(100) orthorhombic SnSi2 surface [Imma], 6.1 Å thick hydrogen-passivated film by GGA-PBEsol => E_vac − E_CBM 3.73 eV
PtSn3S2Se6, two-dimensional (2D) nanosheet by DFT-LDA (remark: doubtful) => E_vac − E_CBM 5.14 eV